We ran r2SCAN+U on Li2MnCrO4 (C2/c) and found that its density-of-states mass of conduction electrons is 5.6 m_e, its effective density of states for electrons at room temperature is 3.3e+20 cm^-3, its gap to the next-higher conduction band in the same spin channel is 1.23 eV, its hole eff. mass is 2.6 m_e, its m*<sub>DOS</sub>,h is 6.1 m_e and its effective density of states at the valence band edge at room temperature is 3.8e+20 cm^-3.
We ran r2SCAN+rVV10 shifted to the HSE06 gap on RuKH<sub>2</sub>Br<sub>8</sub> (C2/m, No. 12) and found that its computed optical absorption onset relative to E<sub>g</sub> is 0.02 eV, its energy at which direct absorption first reaches 10 per micrometre is 1.34 eV, its 589 nm absorption coefficient due to k-conserving transitions is 25 per μm and its photovoltaic efficiency limit of a 0.5 μm film from direct optical transitions is 25.1 %.
When PtMn<sub>3</sub>S<sub>8</sub> (R-3m, No. 166) is calculated with r2SCAN+rVV10, the elastic constant C<sub>11</sub> is 139 GPa, the elastic constant C<sub>12</sub> is 33.0 GPa, the elastic constant C<sub>13</sub> is 13.0 GPa, the elastic constant C<sub>33</sub> is 36.0 GPa, the elastic constant C<sub>44</sub> is 7.7 GPa and the elastic constant C<sub>14</sub> is 1.0 GPa.
When IrNi<sub>3</sub>Ca<sub>2</sub>As<sub>4</sub> (P-4m2, No. 115) is calculated with r²SCAN, the volume per atom is 16.6 Å³ per atom.